DFT results

1. AgAlHBr3 (P1): DD-r²SCANH computed smallest direct gap 6.813 eV
2. MgBe₃S₃Se (Pmm2, orthorhombic): DFT-HSE06 computed smallest direct gap 3.760 eV